DFT results

low-density amorphous structure of InGaZnO₄ at 5.53 grams per cubic centimetre, O atom (bonded to 2 In and 1 Ga; 3.21 Å from the defect) at an O vacancy (charge 0; the missing O was bonded to 3 In and 1 Ga; nearest metals In at 1.7 Å, Ga at 1.8 Å, In at 2.4 Å, In at 2.6 Å and Zn at 3.3 Å) by r2SCAN meta-GGA (remark: not checked against measurements; a learned potential made the glass; with the core hole its sign may differ) => initial-state contribution to the O 1s binding energy shift from the average over O atoms in the defect-free film -0.32 eV, initial-state O 1s core-level shift (CLS) from the same atom's binding energy in the pristine structure -0.09 eV
amorphous In-Ga-Zn oxide (In:Ga:Zn = 4:1:1), O atom (bonded to 3 In; 3.72 Å from the defect) at interstitial H (charge +1; as a hydroxyl; nearest metals Ga at 2.4 Å, In at 2.7 Å, In at 2.7 Å, Ga at 2.9 Å and Ga at 3.1 Å) by r2SCAN meta-GGA (remark: not checked against measurements; a learned potential made the glass; without the cell's charged background, about 0.2 eV higher per unit of positive charge; with the core hole its sign may differ) => initial-state contribution to the O 1s binding energy shift from the average over O atoms in the defect-free film -0.21 eV, initial-state O 1s core-level shift (CLS) from the same atom's binding energy in the pristine structure 0.19 eV
amorphous In-Ga-Zn oxide (In:Ga:Zn = 1:1:4), O atom (bonded to 1 In, 1 Ga and 2 Zn; to 1 Ga and 2 Zn without the defect; 3.29 Å from the defect) at an O vacancy (charge 0; the missing O was bonded to 1 In, 1 Ga and 1 Zn; nearest metals Ga at 1.4 Å, Zn at 1.5 Å, In at 2.8 Å, Ga at 3.3 Å and Zn at 3.5 Å) by r2SCAN meta-GGA (remark: not checked against measurements; a learned potential made the glass; with the core hole its sign may differ) => initial-state contribution to the O 1s binding energy shift from the average over O atoms in the defect-free film 0.00 eV, initial-state O 1s core-level shift (CLS) from the same atom's binding energy in the pristine structure 0.24 eV
amorphous oxide of In and Zn in the atomic ratio 1:1, O atom (bonded to 2 In and 2 Zn; 2.84 Å from the defect) at an O vacancy (charge +2; the missing O was bonded to 3 In and 1 Zn; nearest metals Zn at 2.1 Å, In at 2.2 Å, In at 2.5 Å, In at 2.7 Å and Zn at 3.4 Å) by r2SCAN meta-GGA (remark: not checked against measurements; a learned potential made the glass; without the cell's charged background, about 0.2 eV higher per unit of positive charge; with the core hole its sign may differ) => initial-state contribution to the O 1s binding energy shift from the average over O atoms in the defect-free film 0.27 eV, initial-state O 1s core-level shift (CLS) from the same atom's binding energy in the pristine structure 0.14 eV
amorphous In₂O₃, O atom (bonded to 4 In; 3.89 Å from the defect) at an O vacancy holding two H (charge +2; as one H on metal and a hydroxyl; the missing O was bonded to 4 In; nearest metals In at 2.1 Å, In at 2.5 Å, In at 2.8 Å, In at 2.9 Å and In at 3.5 Å) by r2SCAN meta-GGA (remark: not checked against measurements; a learned potential made the glass; without the cell's charged background, about 0.2 eV higher per unit of positive charge; with the core hole its sign may differ) => initial-state contribution to the O 1s binding energy shift from the average over O atoms in the defect-free film 0.57 eV, initial-state O 1s core-level shift (CLS) from the same atom's binding energy in the pristine structure 0.27 eV
amorphous mixed oxide of indium, gallium and zinc in the atomic proportions 4:2:3, O atom (bonded to 1 Ga and 2 Zn; 2.79 Å from the defect) at interstitial H (charge +1; as a hydroxyl; nearest metals Zn at 2.4 Å, In at 2.5 Å, Zn at 2.6 Å, In at 2.7 Å and Ga at 3.0 Å) by r2SCAN meta-GGA (remark: not checked against measurements; a learned potential made the glass; without the cell's charged background, about 0.2 eV higher per unit of positive charge; with the core hole its sign may differ) => initial-state contribution to the O 1s binding energy shift from the average over O atoms in the defect-free film -0.16 eV, initial-state O 1s core-level shift (CLS) from the same atom's binding energy in the pristine structure 0.22 eV
amorphous mixed oxide of indium, gallium and zinc in the atomic proportions 10:1:1, O atom (bonded to 3 In and 1 Zn; 3.06 Å from the defect) at interstitial H (charge -1; as H on metal; nearest metals In at 1.7 Å, In at 2.2 Å, Zn at 2.3 Å, Zn at 3.4 Å and In at 3.5 Å) by r2SCAN meta-GGA (remark: not checked against measurements; a learned potential made the glass; usually not the lowest form at this charge; includes a lasting rearrangement of the glass; without the cell's charged background, about 0.2 eV higher per unit of positive charge; with the core hole its sign may differ) => initial-state contribution to the O 1s binding energy shift from the average over O atoms in the defect-free film -0.34 eV, initial-state O 1s core-level shift (CLS) from the same atom's binding energy in the pristine structure 0.17 eV
amorphous mixed oxide of indium, gallium and zinc in the atomic proportions 1:1:2, O atom (bonded to 1 In and 3 Zn; 3.82 Å from the defect) at interstitial H (charge -1; as H on metal; nearest metals In at 1.8 Å, In at 2.0 Å, In at 2.9 Å, Zn at 3.0 Å and Zn at 3.0 Å) by r2SCAN meta-GGA (remark: not checked against measurements; a learned potential made the glass; usually not the lowest form at this charge; includes a lasting rearrangement of the glass; without the cell's charged background, about 0.2 eV higher per unit of positive charge; with the core hole its sign may differ) => initial-state contribution to the O 1s binding energy shift from the average over O atoms in the defect-free film 0.01 eV, initial-state O 1s core-level shift (CLS) from the same atom's binding energy in the pristine structure 0.03 eV
amorphous In-Ga-Zn oxide (In:Ga:Zn = 2:1:3), O atom (bonded to 1 In and 2 Zn; 4.00 Å from the defect) at an O vacancy holding one H (charge -1; as H on metal; the missing O was bonded to 1 In, 2 Ga and 1 Zn; nearest metals Ga at 1.3 Å, In at 1.7 Å, Zn at 2.7 Å, Ga at 3.1 Å and Zn at 3.3 Å) by r2SCAN meta-GGA (remark: not checked against measurements; a learned potential made the glass; metals trap two of the electrons, and in HSE06 such forms are almost never as stable as charge +1; without the cell's charged background, about 0.2 eV higher per unit of positive charge; with the core hole its sign may differ) => initial-state contribution to the O 1s binding energy shift from the average over O atoms in the defect-free film -0.13 eV, initial-state O 1s core-level shift (CLS) from the same atom's binding energy in the pristine structure -0.04 eV
amorphous oxide of In and Ga in the atomic ratio 1:2, O atom (bonded to 3 Ga; 2.78 Å from the defect) at interstitial H (charge -1; as a hydroxyl; nearest metals Ga at 2.3 Å, Ga at 2.6 Å, Ga at 2.7 Å, In at 2.8 Å and Ga at 3.1 Å) by r2SCAN meta-GGA (remark: not checked against measurements; a learned potential made the glass; metals trap two of the electrons, and in HSE06 such forms are almost never as stable as charge +1; includes a lasting rearrangement of the glass; without the cell's charged background, about 0.2 eV higher per unit of positive charge; with the core hole its sign may differ) => initial-state contribution to the O 1s binding energy shift from the average over O atoms in the defect-free film 0.58 eV, initial-state O 1s core-level shift (CLS) from the same atom's binding energy in the pristine structure 0.55 eV
amorphous In-Ga oxide (In:Ga = 3:1), O atom (neighbours Ga at 1.89 Å (which has 5 O), In at 2.16 Å (5 O), In at 2.22 Å (6 O), In at 2.25 Å (5 O); 3.89 Å from the defect) at an O vacancy (charge +2; the missing O was bonded to 1 In and 2 Ga; nearest metals Ga at 2.1 Å, In at 2.3 Å, Ga at 2.8 Å, In at 3.4 Å and Ga at 3.4 Å) by r2SCAN meta-GGA (remark: not checked against measurements; a learned potential made the glass; includes a lasting rearrangement of the glass; without the cell's charged background, about 0.2 eV higher per unit of positive charge; with the core hole its sign may differ) => initial-state contribution to the O 1s binding energy shift from the average over O atoms in the defect-free film 0.18 eV, initial-state O 1s core-level shift (CLS) from the same atom's binding energy in the pristine structure 1.07 eV
amorphous Ga₂O₃, O atom (of a hydroxyl; neighbours Ga at 1.84 Å (which has 4 O), Ga at 2.10 Å (5 O); H at 1.003 Å; 1.0 Å from the defect) at interstitial H (charge -1; as a hydroxyl; nearest metals Ga at 2.5 Å, Ga at 2.5 Å, Ga at 2.8 Å, Ga at 3.0 Å and Ga at 3.0 Å) by r2SCAN meta-GGA (remark: not checked against measurements; a learned potential made the glass; metals trap two of the electrons, and in HSE06 such forms are almost never as stable as charge +1; includes a lasting rearrangement of the glass; without the cell's charged background, about 0.2 eV higher per unit of positive charge; with the core hole its sign may differ) => initial-state contribution to the O 1s binding energy shift from the average over O atoms in the defect-free film 0.06 eV, initial-state O 1s core-level shift (CLS) from the same atom's binding energy in the pristine structure -0.05 eV
amorphous mixed oxide of indium, gallium and zinc in the atomic proportions 3:1:2, O atom (bonded to 2 Ga and 1 Zn; 3.29 Å from the defect) at an O vacancy (charge 0; the missing O was bonded to 2 In and 1 Ga; nearest metals In at 1.7 Å, In at 2.3 Å, Ga at 2.4 Å, Ga at 3.1 Å and Zn at 3.5 Å) by r2SCAN meta-GGA (remark: not checked against measurements; a learned potential made the glass; it may ionize in a larger cell; with the core hole its sign may differ) => initial-state contribution to the O 1s binding energy shift from the average over O atoms in the defect-free film 0.32 eV, initial-state O 1s core-level shift (CLS) from the same atom's binding energy in the pristine structure 0.22 eV
amorphous mixed oxide of indium, gallium and zinc in the atomic proportions 1:2:1, O atom (bonded to 1 In, 1 Ga and 2 Zn; to 1 Ga and 2 Zn without the defect; 3.64 Å from the defect) at interstitial H (charge +1; as a hydroxyl; nearest metals Zn at 2.4 Å, In at 2.6 Å, In at 2.6 Å, Ga at 2.9 Å and Ga at 3.0 Å) by r2SCAN meta-GGA (remark: not checked against measurements; a learned potential made the glass; without the cell's charged background, about 0.2 eV higher per unit of positive charge; with the core hole its sign may differ) => initial-state contribution to the O 1s binding energy shift from the average over O atoms in the defect-free film -0.10 eV, initial-state O 1s core-level shift (CLS) from the same atom's binding energy in the pristine structure 0.26 eV